r²SCAN+rVV10 on r²SCAN geometries run on β-Si3N4(0001) with 6.0 NH2 and 6.0 NH groups per nm², F-substituted at 4.0 NH2 sites per nm², one impact of a neutral 50 eV Ar atom, incidence along the surface normal, lateral distance 1.43 Å to the F atom 0.2 Å below the top and 1.64 Å to the H atom 0.8 Å below the top, slab temperature 0 K (remark: not checked against measurements; a longer run might end differently; one trajectory, not a mean) finished: lasting energy change (of the relaxed slab holding the Ar and whatever left it, at rest, over the untouched slab and the free projectile) = 10.33 eV